Calculations on CrNbSe<sub>4</sub>S (space group P2<sub>1</sub>/m, no. 11) with r2SCAN+rVV10 yield a magnetization M of 0.41 Bohr magnetons per atom.